First-principles data

GLLB-SC predicts that zinc-blende CdTe in F-43m (at 2 GPa) has a mean electron mass of 0.09 m_e. Measurements on CdTe (F-43m) at ambient pressure find an electron mass of 0.096 m_e (298 K, density-of-states).
GGA-PBE predicts that monoclinic Al3Ga2InN6 in Cm (+2.4% biaxial strain parallel to (010), zero out-of-plane strain) has a mean electron mass of 0.19 m_e.